crystal & space group & case & theory & mean atomic volume [Å^3/atom] \\
\hline
Pd2Cd3 & P-3m1 & - & LAK & 22 \\
half-Heusler ScNiBi & F-43m & - & PET-OMAD-S (machine-learned potential) & 20 \\
Li2PbSSe2 & Cmc2_1 & - & PBE0-1/3 & 25 \\
AlBAs2 & P-4m2 & +1.5% (001) biaxial strain & hybrid DFT (HSE06) & 18 \\
MgTiRhAl & F-43m & - & WC & 15 \\
Sb2S2Se & R-3m & - & HSE06+D3(BJ) & 24 \\
AlSiTe3 & C2/m & +1.5% (001) biaxial strain & r2SCAN+rVV10 & 30 \\
BaCdPb & P63/mmc & - & hybrid DFT (HSE06) & 36 \\